rev-vdW-DF2 run on GaN(10-10) surface with each top-layer Ga capped by one NH2 and each top-layer N by one H, band of the antisymmetric deformation of CH3 bonded to Si (6 modes per cell) at the reacting site after the step N-H* + SiMe3(NMe2) → N-SiMe3* + HNMe2, supercell cross-section 1.0 nm² (remark: not checked against measurements; the product may have lower forms) finished: out-of-plane IR intensity per cell = 10 km/mol
HISS run on bixbyite In2O3, point defect N_i, μ_tot(q = +1) = 2 μB, μ_tot(q = 0) = 1 μB (remark: this method missed its lab check) finished: donor level (+/0) above Ev = 2.72 eV, donor level (+/0) below Ec = 0.83 eV
r²SCAN run on C substituting for Si at the coincidence interface of B20 CoSi(001) with bcc Ta(110), one solute atom per 1.15 nm², matched at 6:15 surface cells, rotated by 1°, Ta strained by 2.7% and -3.2% (remark: not checked against measurements; an idealized interface, with no sites tried inside the Ta; r2SCAN probably overstates its magnetism; a lower structure may exist; a lower, rearranged form isn't counted; may not be fully relaxed; the host has moments that may be an artifact; the interface was relaxed in a higher electronic state) finished: E_seg at the most stable segregation site, relative to a substitutional site in bulk CoSi (negative if bound) = -3.01 eV
r2SCAN+rVV10//rev-vdW-DF2 run on Al/Ru-terminated RuAl(110) with adsorbed RuH2(PF3)3 (remark: the same calculation in rev-vdW-DF2 missed its lab check; some starts fell apart, so it may be short-lived; the slab's lower magnetic state isn't used) finished: E_f (vs. Ru(s), HF(g), PH3(g), H2(g)) = -9.47 eV
HSE06 (partly with r2SCAN force constants) + T-matrix and Boltzmann transport run on 4H-SiC (P63mc), Ag on Si's site, 4H polytype, hexagonal (h) Si site, charge -1, 2 unpaired electrons, no free-carrier scattering, 1e20 defects/cm³, averaged over directions (remark: the same calculation in r2SCAN missed its lab check on dopants that give free carriers; the defect's scattering is probably a little low; leaves out scattering by the defect's spin or reorientation; may not be converged in the phonon mesh; rough, as its electronic state depends on the k-points; the force constants are rough) finished: κ_lat at room temperature with the defect modeled as a pure force-constant perturbation = 155 W/(m·K)
r2SCAN+rVV10 run on Ge(111), with one H on each top Ge atom, etch step (*Ge)3GeI + I2(g) → (*Ge)2GeI2 + *GeI (I2 breaking the Ge-Ge back bond), 1.25 nm² cell finished: ZPVE correction to the adsorption energy before reaction = 0.01 eV
binary-encounter-Bethe (BEB) theory on G0W0 levels//ωB97X-D3(BJ) run on gaseous Se(vinyl)Cl, name: chloro(vinyl)selenium (remark: not checked against measurements) finished: total electron-impact ionization cross section at 10 eV = 0.300 Å², total electron-impact ionization cross section at 12 eV = 0.880 Å², total electron-impact ionization cross section at 15 eV = 2.57 Å², total electron-impact ionization cross section at 20 eV = 5.58 Å², total electron-impact ionization cross section at 30 eV = 9.63 Å², total electron-impact ionization cross section at 50 eV = 12.6 Å²
LAK on r2SCAN geometries run on amorphous In-Ga-Zn-O (In:Ga:Zn = 3:2:1), O atom (bonded to 2 In and 1 Ga; 3.57 Å from the defect) at interstitial H (charge -1; as H on metal; nearest metals Ga at 1.7 Å, In at 2.1 Å, In at 2.1 Å, In at 2.9 Å and Ga at 3.2 Å) (remark: such values missed their lab check; a learned potential made the glass; usually not the lowest form at this charge) finished: C_Q (e²qQ/h) of ¹⁷O = 4.94 MHz
G0W0@ωB97X-D3(BJ)//ωB97X-D3(BJ) run on gaseous IF7, name: iodine heptafluoride finished: negative of the energy of occupied level 7 relative to vacuum, counted from the highest, degenerate levels grouped = 18.8 eV
rev-vdW-DF2 run on Ir(111) with no preadsorbed species, band of the bend of CH bonded to two C and Pt (the 3rd highest in wavenumber of 4 such; one mode per cell) at the reacting site after the step Pt(MeCp)Me3 → C9H15Pt* + H* (Pt(MeCp)Me3 dissociates at a C-H bond of the ring's methyl), supercell cross-section 1.0 nm² (remark: such values missed their lab check in r2SCAN+rVV10; the product may have lower forms) finished: ν̃_harm = 867 cm^-1
RPBE run on F lattice diffusion in face-centred cubic Cu (remark: the same calculation in r2SCAN missed its lab check) finished: energy difference between substitutional F and the most stable state of F there = 0.00 eV, energy of the F–vacancy complex on Cu sites above the most stable F configuration there = 0.40 eV, energy penalty for interstitial occupancy by F relative to its most stable state there = 0.87 eV
ωB97M-V/C-PCM//B3LYP-D4 run on Ge-Ge bond of GeH(GeH3)2-GeH3, a cluster model of Ge, cleaved in water by acid hydrolysis with H3O⁺, dissociative route in 1 M etchant with 3 extra explicit solvent waters (remark: this method missed its lab check) finished: G(reactant complex) − G(separated reactants) at 25 °C = 56.2 kJ mol⁻¹, Gibbs energy of the first transition state relative to the separated reactants (Ge-Ge breaks and H transfer, 25 °C) = 210.7 kJ/mol, Gibbs energy of the reaction intermediate referenced to the infinitely separated reactants (after bond scission, with no group in its place, 25 °C) = 183.0 kJ mol⁻¹, Gibbs free energy of the product complex relative to the separated reactants at 25 °C = 69.1 kJ mol⁻¹
TASK run on oxygen vacancy near the a-La2O3/a-HfO2 interface, 2.3 Å from interface 1 in a-La2O3, coordinated by 4 La (remark: one site in one model; shallow levels aren't counted; includes a wider rearrangement of the stack; a lower structure may be missing) finished: energetically favored charge state with the Fermi level at the top of the valence band of amorphous La2O3 = 2 e, stable charge q with the Fermi energy at the amorphous La2O3 conduction-band edge = -2 e
HSE06 on r2SCAN geometries run on cubic Si (Fd-3m, cubic), Cr in an interstitial site at the intrinsic (111) stacking fault, net charge +1 e (remark: not checked against measurements) finished: E_seg at the most favorable fault site, negative for attraction to the fault = -0.088 eV, fault segregation energy on the r2SCAN ground-state site near the fault, not the most stable site in this method, negative means binding = -0.009 eV
r²SCAN run on amorphous In-Ga-Zn-O (In:Ga:Zn = 2:1:1), O atom (bonded to 3 In and 1 Zn; 3.66 Å from the defect) at an O vacancy with one H 2.1 Å away (charge -1; as H on metal; the missing O was bonded to 2 In and 1 Ga; the metals nearest to the vacant site are Ga at 1.5 Å, In at 1.7 Å, In at 2.3 Å, Ga at 3.8 Å and In at 3.9 Å) (remark: such values missed their lab check; a learned potential made the glass; metals trap two of the electrons, and in HSE06 such forms are almost never as stable as charge +1; the sign means little, as η is near 1) finished: C_Q (e²qQ/h) of ¹⁷O = -2.97 MHz, quadrupolar asymmetry = 0.97
r2SCAN-D4//ωB97X-D3(BJ) run on gas-phase dissociative ionization e⁻ + Sc(tBu)Cl2 → Sc(tBu)Cl⁺ + Cl + 2 e⁻ (remark: not checked against measurements) finished: 0 K thermochemical limit for the reaction = 11.08 eV
transition-state theory on rev-vdW-DF2//r2SCAN+rVV10 run on TiN(111), with a full layer of O in the places of the next N, and H on one O in three, reaction O-H* + Si2Cl6 → O-Si(SiCl3)Cl2* + HCl (first ligand exchange; SiCl3 = trichlorosilyl), 0.93 nm² cell (remark: r2SCAN+rVV10 missed its lab check on barriers) finished: decadic logarithm of the rate per available site in 1/s, from the gas phase over the barrier, at 1 Torr and 100 °C = -6.1, decadic logarithm of the rate per available site in 1/s, from the gas phase over the barrier, at 1 Torr and 200 °C = -5.0, decadic logarithm of the rate per available site in 1/s, from the gas phase over the barrier, at 1 Torr and 300 °C = -4.2, decadic logarithm of the rate per available site in 1/s, from the gas phase over the barrier, at 1 Torr and 400 °C = -3.6, log10 k (s⁻¹) for barrier crossing from the adsorbed state, 100 °C = -1.0, log10 k (s⁻¹) for barrier crossing from the adsorbed state, 200 °C = 1.6
HISS + one-dimensional multiphonon theory with HSE06 coupling run on tetragonal SrTiO3 (I4/mcm), Cu on Ti's site, net spin 2 μB at charge -1 and 1 μB at charge -2 (remark: the carrier changes its orbital on the way; depends on the cell's size; may include a distortion of the host itself; from an extrapolated curve; depends on where the coupling is taken; such values missed their lab check badly, and real capture can be far faster) finished: direct multiphonon-emission cross section for conduction-band electron capture at room temperature, q = -1 = 1.4e-20 cm²
r2SCAN + T-matrix and Boltzmann transport run on c-BP, point defect Mo_i, charge-neutral (remark: this method missed its lab check; may not be converged in the phonon mesh; rough, as an atom is too loosely held to be harmonic) finished: lattice thermal conductivity κL (300 K, 1e17 defects/cm³) = 464 W/(m·K), κL at room temperature with 1 × 10¹⁸ defects/cm³ = 411 W/(m·K), phonon thermal conductivity at room temperature and a defect density of 1 × 10¹⁹ cm⁻³ = 240 W/(m·K), lattice thermal conductivity κL (300 K, 1e20 defects/cm³) = 72.0 W/(m·K)
r2SCAN ΔSCF run on amorphous In-Ga-Zn-O (In:Ga:Zn = 5:1:6), Zn atom (neighbours O at 1.93, 1.94, 1.96 and 1.98 Å; nearest metal Zn at 2.81 Å), non-defective cell, melt-quench realization 7 (remark: not checked against measurements; a learned potential made the glass) finished: Zn 2p chemical shift in binding energy, referenced to the average of all Zn sites in the defect-free film = -0.09 eV
LAK on r2SCAN geometries run on amorphous In-Ga-O with In:Ga = 1:1, In atom (bonded to 5 O at 2.04 to 2.29 Å), non-defective cell, melt-quench realization 5 (remark: such values missed their lab check, which had only other elements; a learned potential made the glass) finished: C_Q(¹¹⁵In) = 196 MHz
ωB97X-D3(BJ) run on activated complex through which RuCl4 and AlI3 exchange ligands in the gas phase to form RuCl3I and AlClI2, step 2 of 2 on the singlet surface finished: abs(ν_imag) = 28 cm^-1, sum of Hirshfeld atomic charges Σq over the fragment from reactant 1 = -0.04 e
PBE0-D3(BJ)/SMD//B3LYP-D4 run on NH3-aided aqueous reaction of water with the WO3 model cluster WO2(OH)-OWO2OH that breaks the W–O bond, reactants plus 3 explicit H2O, etchant conc. 1 M, hydrolysis route (remark: this method missed its lab check; the vibrations don't confirm a saddle; includes the metal's uptake of water; the metal may hold too few waters; forms with a further bridge, which can be much lower, were left out) finished: ΔGTS relative to the free reactants for W–O bond scission at 25 °C = -33.1 kJ mol⁻¹
PBEsol run on NH2/NH-terminated β-Si3N4(0001) (6.0 NH2 nm⁻², 6.0 NH nm⁻²), band of the N-H stretch of weakly hydrogen-bonded NH2 bonded to Hf and Si (the higher in wavenumber of 2 such; one mode per cell) at the reacting site after the step N-H* + HfBr4 → N-HfBr3* + HBr, supercell cross-section 1.5 nm² (remark: the product may have lower forms) finished: ⟨d⟩ of the stretching bonds = 1.027 Å
LDA on rescaled PBEsol geometries run on NiSi2, A step (close-packed, with a square microfacet) on the (111) surface, fluorite structure, unreconstructed, one layer high (remark: the same calculation in r2SCAN+rVV10 missed its lab check) finished: step formation energy β per unit length extrapolated to infinite terrace width from 5.5–15.4 Å wide terraces = 216.1 meV/Å
r2SCAN+rVV10 run on bixbyite Y2O3(111) hydroxylated to 3.1 bridging OH groups per nm², gain peak (mostly the antisymmetric C-H stretch of CH3 bonded to Si; the lower in wavenumber of 2 such) in the infrared difference spectrum (after less before, reacting groups only, field normal to the surface, 20 cm-1 line width) of the step O-H* + SiMe3(NMe2) → O-SiMe3* + HNMe2, supercell cross-section 1.9 nm² (remark: such values missed their lab check in r2SCAN+rVV10; the product may have lower forms) finished: ν̃_harm = 3025 cm^-1
PBEsol (partly with r2SCAN force constants) + T-matrix and Boltzmann transport run on α-Al2O3 (R-3c), Sc on Al's site, charge -1, 1 unpaired electron, no free-carrier scattering, averaged over directions (remark: the same calculation in r2SCAN missed its lab check on dopants that give free carriers; the defect's scattering is probably a little low; leaves out scattering by the defect's spin or reorientation; sensitive to a small gap between the defect's levels) finished: critical defect density nc for a 10% loss of lattice thermal conductivity (LTC) at room temperature = 6.1e+19 cm^-3
r²SCAN run on amorphous In-Ga-O with In:Ga = 1:2, O atom (bonded to 1 In and 2 Ga; 3.65 Å from the defect) at an O vacancy (charge +2; the missing O was bonded to 1 In and 2 Ga; nearest metals Ga at 1.8 Å, In at 2.1 Å, Ga at 2.6 Å, Ga at 3.2 Å and In at 3.3 Å) (remark: not checked against measurements; a learned potential made the glass; includes a lasting rearrangement of the glass; without the cell's charged background, about 0.2 eV higher per unit of positive charge; with the core hole its sign may differ) finished: initial-state contribution to the O 1s binding energy shift from the average over O atoms in the defect-free film = 0.12 eV, initial-state O 1s core-level binding energy shift relative to the same atom in the defect-free structure = 0.07 eV
r²SCAN run on amorphous MgSiO3 with one added Ir atom, charge state 0, averaged over the lowest-energy site in each cell (remark: this method missed its lab check; a learned potential made the glass) finished: NN distance around Ir = 1.94 Å
r²SCAN run on rearranged form of bare monoclinic HfO2(001), then modified (O replaced by 2 Br: 2.8 per nm²), recoil ejection of HfBr from the surface, kick along the outward normal to the group HfBr as a whole, which has 3 Hf-O and 1 Hf-Br bonds to the surface and whose Hf lies 2.47 Å below the highest atom, 1.06 nm² cell at 0 K finished: average Hf-O bond length to the surface before the kick = 1.99 Å, Hf–Br bond length to the surface before the recoil = 2.73 Å, r(Hf–Br) within the group, before the kick = 2.51 Å, net Bader charge on the group before the kick = 1.84 e, net atomic charge from Bader analysis of the Hf atom about to be kicked = 2.44 e, pre-recoil average Bader net charge of the bromine atoms bonded to it = -0.66 e
r²SCAN run on cubic CoSi (P2_13, cubic), B20 structure, tension along [110], transverse stresses relaxed finished: length of the most stretched Co–Co bond at 0% tensile strain = 2.695 Å, length of the most stretched Co–Co bond at 1% tensile strain = 2.719 Å, length of the most stretched Co–Co bond at 2.5% tensile strain = 2.756 Å, length of the most stretched Co–Co bond at 5% tensile strain = 2.819 Å, length of the most stretched Co–Co bond at 7.5% tensile strain = 2.886 Å, length of the most stretched Co–Co bond at 10% tensile strain = 2.959 Å
r2SCAN ΔSCF on r2SCAN+rVV10 geometries run on hydroxylated rutile SnO2(110), 4.7 OH_t and 4.7 OH_b per nm², F atom (in F5W; bonded to W) of the adsorbed product of the step O-H* + WF6 → O-WF5* + HF, coverage 0.78 × 10¹⁴ cm⁻² (remark: not checked against measurements; the product may have lower forms) finished: initial-state term of ΔEB(F 1s) relative to F attached to W in WF6 gas = -2.02 eV